Simulation summary

MACE-MPA-0 (machine-learned potential) run on V3Al2C2N3 (R3m), -1% biaxial strain in the (10-10) plane finished: volume = 9 Å³ per atom
DFT (r2SCAN) run on Al5 As4 Bi2 In1 (P3m1) finished: volume = 27 Å³ per atom
hybrid DFT (HSE06) run on Ag3 Cu4 Ni1 (P2/m) finished: density of states within about 0.2 eV of the Fermi level = 0.248 states/eV per atom
hybrid DFT (HSE06) run on Cu2SiSe3 (P21/c), +1.5% biaxial strain in the (001) plane, other dimensions held (remark: doubtful: the k-points may have missed a band edge, or a crossing of bands) finished: calculated band gap = 1.9 eV
hybrid DFT (HSE06) run on Co1 H6 Rb3 (Fm-3m), (111) in-plane biaxial strain of +2.4% finished: onset of strong absorption (10 per μm) = 5.192 eV, reflectance at 589 nm = 8.132 %, refractive index at 589 nm = 1.798, extinction coefficient at 589 nm = 0.000, refractive index at 193 nm = 1.952, extinction coefficient at 193 nm = 1.186
r2SCAN+rVV10 run on MnInSi (Pnma) (remark: doubtful) finished: mean electron mass = 1.30 electron masses
DFT (r2SCAN) run on Bi1 Mn1 O4 (I41/amd), ++−− spin pattern finished: net moment = 0.0 μB per atom
DFT (PBEsol) run on Ag2 Pt3 Ti1 (Cmmm) finished: density of states within about 0.2 eV of the Fermi level = 0.430 states/eV per atom, shear modulus (Hill average) = 76.43 GPa, Young's modulus (Hill average) = 203.8 GPa, Poisson's ratio (Hill average) = 0.333, longitudinal speed of sound in a polycrystal = 4.470 km/s, transverse speed of sound in a polycrystal = 2.235 km/s